Simulation summary

crystal; space group; system; theory; remark; result
the gas-phase dissociation GaMe(hfac) → GaMe + hfac; -; hfac: hexafluoroacetylacetonato; r2SCAN-D4//ωB97X-D3(BJ); not checked against measurements; bond dissociation energy at 0 K 3.51 eV
hafnon (hafnium(IV) silicate); -; Al substitutional on Si, charge 0, spin 1/2, about Cs symmetry, nucleus: Hf with 8 O at 2.09 to 2.35 Å, 2.35 Å from the atom with the most spin; hybrid DFT (HSE06); "a lower, rearranged state exists; the isotropic part lacks core polarization"; "principal ¹⁷⁷Hf hyperfine value (smallest in size) -9.41 MHz; principal ¹⁷⁷Hf hyperfine value (middle in size) -9.64 MHz; principal ¹⁷⁷Hf hyperfine value (largest in size) -11.0 MHz"
Sc-substituted Pbca HfO2 (6.25% of cation sites) carrying both compensating (1.56%) and uncompensated (3.12%) vacancies on the O sublattice; -; unstressed, disorder represented by a single Hf30Sc2O61 quasirandom cell; DFT (LDA); not checked against measurements; calculated band gap (counting any defect levels) 1.1 eV
gaseous VOF2; -; name: difluorooxovanadium; ωB97M-V//ωB97X-D3(BJ); -; "V 3d share of the extra electron's orbital in the relaxed anion 87 %; F 2p share of the extra electron's orbital in the relaxed anion 10 %; root-mean-square radius of the extra electron's orbital in the relaxed anion 1.0 Å"
reaction Ta(CH3NCH2)(N(CH3)2)* → Ta(N(CH3)2)* + CH3NCH2* on N-terminated ε-TaN(10-11); -; -; optB88-vdW//rev-vdW-DF2; the same calculation in rev-vdW-DF2 missed its lab check; activation barrier from the adsorbed reactant 0.78 eV
a-GaZnO (Ga:Zn = 1:5); -; "O atom (neighbours Zn at 1.96 Å (which has 4 O), Zn at 1.97 Å (4 O), Zn at 1.99 Å (3 O), Zn at 2.02 Å (5 O); 2.98 Å from the defect) at interstitial H (charge -1; as H on metal; nearest metals Zn at 1.7 Å, Zn at 1.8 Å, Zn at 2.6 Å, Zn at 3.3 Å and Zn at 3.3 Å)"; LAK on r2SCAN geometries; "such values missed their lab check; a learned potential made the glass; usually not the lowest form at this charge"; "quadrupole coupling C_Q of ¹⁷O 2.59 MHz; field-gradient asymmetry η 0.52"
a-In–Ga–Zn–O with cation ratio In:Ga:Zn = 5:1:6; -; Zn atom (bonded to 4 O at 1.95 to 2.00 Å), sample 4, generated by quenching, no defect introduced; LAK on r2SCAN geometries; "such values missed their lab check; a learned potential made the glass"; quadrupole coupling C_Q of ⁶⁷Zn 21.6 MHz
monoclinic hafnium dioxide; -; N–N complex (N_i–N_i), charge state 0; DFT (r2SCAN); -; "Bader charge of Hf (one atom 3.3 Å from the defect's centre) 2.65 e; Bader charge of O (one atom 4.4 Å from the defect's centre) -1.34 e; Bader charge of O (one atom 4.6 Å from the defect's centre) -1.35 e"
lone palladium atom on a free-standing one-layer 1T-TiS2 membrane with one missing S atom in the top face; -; at its adsorption site for approach from above; r2SCAN+rVV10; -; "Bader charge of Pd -0.47 e; Hirshfeld moment of Pd 0.00 μB; net spin moment 0 μB; shortest Pd-Ti distance 2.56 Å"
H2O on anatase TiO2(101) fluorinated to 5.2 nm⁻² terminal F plus 5.2 nm⁻² bridging F; -; undissociated, 0.86 molecules/nm²; RPA@PBEsol//r2SCAN+rVV10; not checked against measurements; adsorption energy (negative if bound) -0.24 eV
Ge dangling bond back-bonded to three Ge atoms near the HfO2/Ge(001) interface; -; 0.7 Å into the Ge from interface 2, the lower (001) face of Ge against HfO2, total charge 0, reaction: Ge• + H2 → Ge-H + H; HISS; "one path at one site in one model; the released atom ends up bonded, not free; an end point may not be fully relaxed; may include a change elsewhere in the stack; more than one step, with one saddle converged; not checked against measurements"; energy of the transition state relative to the neutral dangling bond alone and H2 in the gas 1.21 eV
N vacancy near the Si3N4/polar-GaN interfaces; -; 1.2 Å into the amorphous Si3N4 from interface 1, the Ga face, (0001), of GaN against Si3N4, total charge +1, reaction: the N vacancy + H2 → 2 H on its cations; HISS; "one path at one site in one model; not checked against measurements"; "forward barrier 0.49 eV; reverse barrier 2.61 eV; reaction energy (final less initial state) -2.12 eV"
Σ21 [11-2] symmetric tilt grain boundary with a (4-21) boundary plane in fcc gold; -; -; RPBE; the same calculation in r2SCAN missed its lab check; grain boundary energy 0.296 J/m²
gaseous Hf(iPr)Cl3; -; name: trichloro(isopropyl)hafnium; ωB97M-V//ωB97X-D3(BJ); -; "Hf 5d share of the extra electron's orbital in the relaxed anion 66 %; Hf 6s share of the extra electron's orbital in the relaxed anion 18 %; Cl 3p share of the extra electron's orbital in the relaxed anion 7 %; share of the extra electron's orbital in the relaxed anion that lies outside the free atoms' occupied shells 8 %; root-mean-square radius of the extra electron's orbital in the relaxed anion 1.8 Å"
RhH(PF3)2* + H* → Rh(PF3)2* + H2* on Rh(111); -; -; optB88-vdW//rev-vdW-DF2; "the same calculation in rev-vdW-DF2 missed its lab check; a bond is so stretched that an adsorbate may be little more than its pieces; a ligand is bound by another atom than usual; the barrier may be far too high, as the path may not begin at the reactant's lowest pose; no saddle was found on the path"; energy of the proposed path's top above the separately adsorbed reactants 0.93 eV
Ca4Pd4Si3; C2/c; r2SCAN structure, axes b < c < a; r2SCAN with spin–orbit coupling + Boltzmann transport with a constant relaxation time; the same calculation in r2SCAN missed its lab check on Hall coefficients for a constant mean free path; ordinary weak-field Hall coefficient at 295 K (negative if electron-like) (averaged over directions) 3.63 ×10⁻¹⁰ m³/C
the reaction CH3NC* + O* → CH2NC* + OH* on W(110); -; -; r2SCAN+rVV10//rev-vdW-DF2; not checked against measurements; reaction energy (each species adsorbed separately) 1.35 eV
monoclinic InGaZnO4 (indium gallium zinc oxide); P2/m; S substitutional on O, Ga and Zn ordered in rows, charge +3, spin 1/2, on the O site with 3 In and 1 Zn at a mean 2.12 Å, about C1 symmetry, nucleus: O with 1 S at 1.63 Å, 1 Ga at 1.98 Å and 1 Zn at 2.19 Å, 1.63 Å from the atom with the most spin; hybrid DFT (HSE06); this charge is never the stable one; "principal ¹⁷O hyperfine value (smallest in size) 4.04 MHz; principal ¹⁷O hyperfine value (middle in size) 6.26 MHz; principal ¹⁷O hyperfine value (largest in size) -36.6 MHz; core-polarization part of the isotropic ¹⁷O hyperfine coupling 10.3 MHz"
the gas-phase reaction SiCl3OCH(CH2N(CH3)2)(CH3) → CH3CHCHN(CH3)CH3 + SiCl3OH; -; -; rev-vdW-DF2//PBE0-D3(BJ); not checked against measurements; reaction enthalpy at 298 K 40.6 kJ/mol
gaseous Sc(Me-amd)3; -; 10 Pa in 100 Pa of N2, Me-amd: N,N'-dimethylacetamidinate; unimolecular rate theory on r2SCAN-D4//PBE0-D3(BJ); the same calculation in ωB97M-V missed its lab check on main-group rates; "log10 of an upper bound on the total one-step unimolecular decomposition rate in s⁻¹ (100 °C) -19.0; log10 of an upper bound on the total one-step unimolecular decomposition rate in s⁻¹ (200 °C) -11.3; log10 of an upper bound on the total one-step unimolecular decomposition rate in s⁻¹ (300 °C) -6.2; log10 of an upper bound on the total one-step unimolecular decomposition rate in s⁻¹ (400 °C) -2.5; temperature at which an upper bound on the total one-step unimolecular decomposition rate reaches 0.01 s⁻¹ 415 °C"
P21/c Hf0.5Zr0.5O2 with 3.12% of the cations replaced by La and 3.12% by Ta; -; unstressed, disorder represented by a single Hf15Zr15LaTaO64 quasirandom cell; r2SCAN+rVV10; -; "density 8.025 g/cm³; effective polar phonon frequency 340 cm-1"
alpha-quartz silicon(IV) oxide; P3221; C–Ga complex (C_Si–Ga_Si), charge state 0, C1 symmetry; HSE06 at r2SCAN's lattice; -; bond length C-O (the shortest at the defect) 1.230 Å
bulk ZnCl2; Pna21; etch reaction ZnCl2(s) + TMEDA(g) → ZnCl2(TMEDA)(g) (TMEDA = tetramethylethylenediamine); ωB97M-V//r2SCAN+rVV10; only r2SCAN+rVV10 has a lab check's verdict; overall reaction energy per atom removed -0.37 eV
gas-phase reaction ZnH(NH2) → Zn(NH2) + H; -; -; PBE0-D3(BJ); -; "Zn-H distance to the leaving ligand in the reactant 1.504 Å; total Wiberg-Mayer bond order to the leaving ligand 0.63; relaxed force constant of the bond that breaks 237 N/m; Bader charge on the leaving ligand in the reactant -0.33 e; electronic dissociation energy to unrelaxed fragments 345 kJ/mol"
aqueous-phase [Pd(NH3)2(OH)(H2O)]+; -; square planar, S = 0; B3LYP-D4/C-PCM with no outer waters; -; "shortest bond length from Pd to ammonia 2.032 Å; longest bond length from Pd to ammonia 2.074 Å; bond length from Pd to hydroxide 1.992 Å; bond length from Pd to water 2.107 Å"
CH2NH(ads) → CH2(ads) + NH(ads) on Mo(110); -; -; harmonic transition-state theory on rev-vdW-DF2; this method missed its lab check on barriers; "log10 of the forward rate constant in s⁻¹ (200 °C) 6.1; log10 of the forward rate constant in s⁻¹ (300 °C) 7.4; log10 of the forward rate constant in s⁻¹ (400 °C) 8.3; log10 of the backward rate constant in s⁻¹ (300 °C, per site at unit coverages) -3.0; log10 of the reaction probability per collision from the gas (300 °C) 0.0"
one Pd atom on free-standing pristine graphene, at 6% biaxial tension; -; where it lands; r2SCAN+rVV10; this method missed its lab check; distance from the sheet's mid-plane 2.00 Å
the gas-phase dissociation InCl2(NC4H8) → InCl2 + NC4H8; -; ligand: pyrrolidino; PBE0-D3(BJ)//ωB97X-D3(BJ); not checked against measurements; bond dissociation energy at 0 K 2.14 eV
amorphous In-Ga-Zn oxide (In:Ga:Zn = 1:1:2); -; "O atom (bonded to 1 In, 1 Ga and 1 Zn; to 1 In, 1 Ga and 2 Zn without the defect; 1.81 Å from the defect) at an O vacancy holding two H (charge +2; as one H on metal and a hydroxyl; the missing O was bonded to 1 In, 1 Ga and 2 Zn; nearest metals In at 2.0 Å, Zn at 2.2 Å, Zn at 2.4 Å, Ga at 2.6 Å and Zn at 3.5 Å)"; HSE06 on r2SCAN geometries; "such values missed their lab check; a learned potential made the glass; includes a lasting rearrangement of the glass"; quadrupole coupling C_Q of ¹⁷O 3.34 MHz
zinc-blende gallium monophosphide; -; Ru substitutional on Ga; DD-RSH-CAM; -; "distance from the Ru atom to its nearest neighbour, P (charge -2) 2.24 Å; displacement of the Ru atom from the lattice site (charge -2) 0.20 Å"
Pd interstitial within a freestanding 2H-MoS2 monolayer; -; -; r2SCAN+rVV10; "the same atoms are lower as another defect; not checked against measurements"; binding energy of the free neutral atom to the sheet (positive if bound) -2.44 eV
alpha-aluminium oxide; -; Ru interstitial defect, total magnetic moment 1 μB for q = -1 and 0 μB for q = -2; DFT (r2SCAN); "one charge is never the lowest (negative U); such values missed their lab check"; emission width at 0 K (hole capture at charge -2) 0.63 eV